First-principles data

## noncrystalline Al$_{2}$O$_{3}$ having OH at an areal density of 7.2 per nm², plus the surface species produced by Ru(dmbd)(CO)$_{3}$ → Ru(dmbd)(CO)$_{2}$* + CO, reaction Ru(dmbd)(CO)2* + H2 → Ru(dmbd)(CO)2(H2) (which leaves the surface), supercell area 1.11 nm², p$_{gas}$ = 10 Pa
transition-state theory on HSE06-D3(BJ)//r²SCAN+rVV10 results
remark: not checked against measurements; one patch of a glass that a learned potential made; the slab has a lower form
activation energy of the reaction from the adsorbed state, from the local Arrhenius slope at 250 °C: 0.75 eV
base-10 logarithm of the unimolecular rate constant from the adsorbed state in s⁻¹ at 250 °C: 4.7
log10 of the backward rate constant (s⁻¹) at 250 °C: 8.0
Arrhenius-form activation energy for release of the gaseous product from the surface at 250 °C: 0.71 eV
log10 of the desorption rate constant of the gaseous product in s⁻¹ at 250 °C: 11.2
log10 of the reaction probability per surface collision at 250 °C: -7.5